{"compound": "Ba₃CeTe₇", "space_group": "Imm2", "method": "r2SCAN+rVV10", "net moment [μB/atom]": 0.00}
{"compound": "Sr₃CdO₄", "space_group": "Pm3̄m", "method": "r2SCAN+rVV10", "net moment [μB/atom]": 0.00}
{"compound": "BaPo", "space_group": "Fm-3m", "method": "r2SCAN+rVV10", "net moment [μB/atom]": 0.00}
{"compound": "Hf₂CuGe₄", "space_group": "Cmcm", "method": "DFT-LDA", "net moment [μB/atom]": 0.00}